DFT results

Compound	Symmetry	System	Theory	Remark	Result
orthorhombic HfTi$_{2}$SiO$_{8}$	Cmm2	substitutional iron impurity at the titanium site (site 2 of 2), site fraction 1/4	HSE06	doubtful	calculated widest gap near the Fermi level 1.662 eV
ScFe2GeC	Cmcm	-	BLYP	-	net magnetic moment 0.3 μB/atom
triclinic Sn$_{4}$GeSSe$_{9}$	P1	neutral selenium self-interstitial, 30-atom cell, chemical potentials of the pure elements	mBEEF	doubtful: it includes the strain energy of another functional's geometry	formation energy 2.0 eV
Sr2Pt2In	C2/c	(010) surface, 5.9 Å film	PET-OMat-S (machine-learned potential)	-	surface energy 0.7 J/m2
hexagonal Ca$_{3}$IrIn$_{3}$Ge$_{2}$	P-62m	(10-10) face, 12.6 Å slab	PBEsol	-	calculated band gap 0.0 eV
rhombohedral Rh$_{2}$Cu$_{2}$Zn$_{3}$	R-3m	(0001) face, 6.0 Å slab	r²SCAN	-	density of states within about 0.2 eV of the Fermi level 0.685 states/eV per atom
trigonal Zr$_{3}$IrRhAuZn$_{3}$	P3	substitutional aluminum impurity at the zinc site, site fraction 1/9	r²SCAN+SOC	doubtful: it includes the strain energy of another functional's geometry	substitution energy -0.6 eV
tetragonal Sc$_{5}$Al$_{3}$N$_{8}$	P-4	substitutional carbon impurity at the nitrogen site (next to 2 Al and 2 Sc), site fraction 1/16	TASK	-	net spin moment of the cell 1 μB; largest spin moment on one atom 0.401 μB